* ordered Cd0.5Zn0.5S [P3m1, #156]: HSE06@PBE theoretical widest band gap in the vicinity of the Fermi level 2.449 eV, theoretical gap between the highest occupied and lowest unoccupied levels 2.449 eV
* BiFe2AlO6 [R3, #146], neutral Li(i), periodic cell with 40 atoms: r²SCAN+rVV10 theoretical widest band gap in the vicinity of the Fermi level 0.925 eV, theoretical gap between the highest occupied and lowest unoccupied levels 0.017 eV
* tungsten disulfide [P6_3/mmc, #194], Cl(S), 1 out of 16: PBE0 theoretical widest band gap in the vicinity of the Fermi level 0.794 eV, theoretical gap between the highest occupied and lowest unoccupied levels 0.000 eV, net spin magnetization integrated over the cell 1 Bohr magnetons, maximum spin magnetic moment on a single atom 0.238 Bohr magnetons; vs measured: undoped WS2 (2H, P63/mmc): band gap = 1.35 eV (single crystal, 300 K, indirect, optical absorption)
* SnGe3SSe3 [R3m]: PBEsol theoretical widest band gap in the vicinity of the Fermi level 0.276 eV, theoretical gap between the highest occupied and lowest unoccupied levels 0.276 eV
* Mg2SnSiO6 [R3]: HSE06 theoretical widest band gap in the vicinity of the Fermi level 5.474 eV, theoretical gap between the highest occupied and lowest unoccupied levels 5.474 eV
* lithium gallium selenide [R3m, #160], neutral v(Se) (next to 1 Ga and 3 Li), periodic cell with 28 atoms: r²SCAN+D3(BJ) theoretical widest band gap in the vicinity of the Fermi level 1.028 eV, theoretical gap between the highest occupied and lowest unoccupied levels 1.028 eV; vs measured: undoped LiGaSe2 (Pna21): band gap = 3.65 eV (single crystal, 298 K)
* ordered Hf1.5Ti1.5N2O3 [Amm2, #38]: rVV10 theoretical widest band gap in the vicinity of the Fermi level 1.938 eV, theoretical gap between the highest occupied and lowest unoccupied levels 1.938 eV
* InGa4AlP6 [P1, #1], neutral v(Ga) (site 3 of 4), periodic cell with 24 atoms: PW91 theoretical widest band gap in the vicinity of the Fermi level 1.247 eV, theoretical gap between the highest occupied and lowest unoccupied levels 0.000 eV
* ordered Ge2.5Si0.5N4 [Pm, #6], neutral v(Ge) (site 4 of 5), periodic cell with 28 atoms: PBEsol theoretical widest band gap in the vicinity of the Fermi level 1.625 eV, theoretical gap between the highest occupied and lowest unoccupied levels 0.000 eV
* Sr3As2O8 [R-3m, #166], neutral v(O) (2-fold site), periodic cell with 52 atoms: PBE theoretical widest band gap in the vicinity of the Fermi level 3.169 eV, theoretical gap between the highest occupied and lowest unoccupied levels 3.169 eV
* PdCu2O4 [C2/c], neutral Pd vacancy, 28-atom cell: HSE03 theoretical widest band gap in the vicinity of the Fermi level 0.249 eV, theoretical gap between the highest occupied and lowest unoccupied levels 0.249 eV, maximum spin magnetic moment on a single atom 0.526 Bohr magnetons
* AgAl5S8 [F-43m], neutral Ag-on-S antisite (next to 1 Ag and 3 Al), 28-atom cell: PBE theoretical widest band gap in the vicinity of the Fermi level 0.923 eV, theoretical gap between the highest occupied and lowest unoccupied levels 0.000 eV